DFT results

compound	functional	remark	log10 k_fwd (s⁻¹) at 200 °C	log10 k_fwd (s⁻¹) at 300 °C	log10 k_fwd (s⁻¹) at 400 °C	lg(k_rev/s⁻¹) at 300 °C, site-normalised, unit coverages
SiCl2CH3(ads) → CH3(ads) + SiCl2(ads) on NiSi2(111) with Si termination	harmonic transition-state theory on rev-vdW-DF2	this method missed its lab check on barriers	-5.3	-2.2	0.0	-0.6